Simulation summary

* atomic H adsorbed on Ru(0001) precovered with 1.9 dmpd per nm², 1.59 nm² cell, dmpd: 2,4-dimethylpentadienyl: RPBE//rev-vdW-DF2 (remark: the same calculation in rev-vdW-DF2 missed its lab check on clean surfaces; the clean surface's cell may differ in width) change in adsorption energy from the clean surface (positive if weaker) 0.16 eV
* H$_{2}$ adsorbed on Mo(110) with a precoverage of 2.7 CH$_{2}$CHCH$_{2}$ nm⁻², lateral cell area: 1.12 nm²: rev-vdW-DF2 (remark: this method missed its lab check on clean surfaces; it may split as it lands) change in adsorption energy from the clean surface (positive if weaker) 0.00 eV